crystal	symmetry	method	result
Ba2Au3In6	P-62m	DFT-r2SCAN	formation energy from the elements -0.57 eV atom⁻¹
TiV3O8	P1	r2SCAN+U	electron DOS effective mass 2.8 m₀; CB effective density of states at 300 K 1.2e+20 cm^-3; CB1–CB2 separation within the CBM spin channel 0.02 eV; energy offset to the CBM of the other spin channel 0.84 eV; hole eff. mass 3.0 m₀; m*_DOS,h 3.3 m₀
VCrAlC	R3m	DFT-r2SCAN	V-3d N(E_F) per eV per V atom 0.92; Cr-3d N(E_F) per eV per Cr atom 1.00; Al-3p N(E_F) per eV per Al atom 0.11; C-2p N(E_F) per eV per C atom 0.070
Na2CrPN4	I-4	DFT-HSE06	calculated VBM–CBM gap 1.46 eV
CaCoB	P4/nmm	r2SCAN+rVV10	EFG V_zz (Ca) -2.61 ×10²¹ V/m²; quadrupole asymmetry parameter for calcium 0.00; Ca quadrupolar coupling magnitude 2.58 MHz; frequency of the uppermost Ca NQR line 0.552 MHz; EFG V_zz (Co) 2.93 ×10²¹ V/m²; quadrupole asymmetry parameter for cobalt 0.00
K2Mn3S4	P2/c	DFT-r2SCAN	B_0 29 GPa
InB5O8(OH)2	C2	DFT-r2SCAN	number of electrons in occupied 5s states per In atom 0.5; In 5s-band center vs. VBM (occupied states) -5.51 eV; number of electrons in occupied 5p states per In atom 0.7; In 5p-band center vs. VBM (occupied states) -3.72 eV; number of electrons in occupied 1s states per H atom 0.4; H 1s-band center vs. VBM (occupied states) -7.03 eV
ScRh4Ge6	I-42m	DFT-r2SCAN	number of electrons in occupied 3d states per Sc atom 1.7; Sc 3d-band center vs. E_F (occupied states) -2.65 eV; number of electrons in occupied 4d states per Rh atom 8.4; Rh 4d-band center vs. E_F (occupied states) -3.73 eV; number of electrons in occupied 4s states per Ge atom 1.4; Ge 4s-band center vs. E_F (occupied states) -9.36 eV
V12Ga3P	Pmmm	DFT-r2SCAN	formation energy from the elements -0.35 eV atom⁻¹
C11H12Cl2	P-1	r2SCAN+rVV10	energy separation between the two highest valence bands 0.03 eV
V2MoRh3	P4/mmm	DFT-r2SCAN	volume 13.8 Å3/atom
Pb9O4Br10	P4/n	r2SCAN+rVV10	average atomic basin volume of lead from Bader analysis 25.4 Å³; average atomic basin volume of oxygen from Bader analysis 13.1 Å³; average atomic basin volume of bromine from Bader analysis 34.4 Å³
AgAl5Te8	F-43m	DFT-HSE06	calculated VBM–CBM gap 0.63 eV
La3CuZn2	P4/mmm	DFT-r2SCAN	shortest La–Cu bond length 3.18 angstrom; shortest La–Zn bond length 3.23 angstrom
EuPd2Si2	I4/mmm	DFT-r2SCAN	volume 17.8 Å3/atom
SnF3	P42/mcm	DFT-r2SCAN	energy separation between the two highest valence bands 0.51 eV
CsNaMgI4	P21/m	r2SCAN+rVV10	calculated spin-orbit-corrected direct band-gap energy 3.95 eV
Cs7Fe4S8	Cc	r2SCAN+rVV10	formation energy from the elements -1.15 eV atom⁻¹
Co5Zn2SiB2	P4/mbm	DFT-r2SCAN	EFG V_zz (Zn) 2.16 ×10²¹ V/m²; quadrupole asymmetry parameter for zinc 0.42; Zn quadrupolar coupling magnitude 6.38 MHz; frequency of the uppermost Zn NQR line 1.85 MHz; EFG V_zz (Si) 2.72 ×10²¹ V/m²; quadrupole asymmetry parameter for silicon 0.00
Rb2LiBP2	C2/m	r2SCAN+rVV10	formation energy from the elements -0.55 eV atom⁻¹
CsH2PO4	P21/c	DFT-r2SCAN	shortest H–O bond length 1.00 angstrom; shortest P–O bond length 1.50 angstrom; shortest Cs–O bond length 3.12 angstrom
KTlPb2Br6	R3	r2SCAN shifted to the HSE06 gap with spin–orbit coupling	calculated excess of the optical onset over the energy gap 0.05 eV; E_onset (direct absorption, α = 10/μm) 3.04 eV; 589 nm absorption coefficient due to k-conserving transitions 0.00 per μm; η_max of an ideal 0.5 μm thick solar cell (direct transitions only) 17.6 %
KTl2UBr8	P2/m	r2SCAN+rVV10	convex hull distance ΔE_hull 66 meV atom⁻¹; crystal binding energy relative to isolated atoms 3.27 eV atom⁻¹; crystal density 4.67 g/cm^3; heat of formation with spin-orbit effects included -1.294 eV atom⁻¹
CsRb2KI4	P2/m	r2SCAN shifted to the HSE06 gap with spin–orbit coupling	zero-frequency electronic refractive index 1.70; electronic part of the relative permittivity (ε_el) 2.91; refractive index at 589 nm 1.74; long-wavelength Δn 0.002; refractive-index anisotropy at 589 nm 0.002; Abbe value 26